Pnma SrIn2O4(001) on P42/mnm SnO2(100) by r2SCAN+rVV10 → W_sep 1.72 J m-2, shortest interfacial contact distance 2.03 Å, interfacial dipole energy -1.14 eV
Cu2MgSiSe4(010) (Pmn21)/BaSnO3(100) (Pm-3m) junction by r2SCAN+rVV10 → W_sep 0.600 J m-2, shortest interfacial contact distance 1.94 Å, interfacial dipole energy 0.329 eV
Pn-3m Cu2O(111) on Fd-3m ZnGa2O4(111), fit 2 by r2SCAN+rVV10 → W_sep 1.90 J m-2, shortest interfacial contact distance 1.88 Å, interfacial dipole energy 0.748 eV
Fm-3m HoAs(100) on P-4m2 InGaP2(001) [zincblende (100)], fit 4 by r2SCAN+rVV10 (remark: this method failed a lab check: work of separation) → W_sep 0.754 J m-2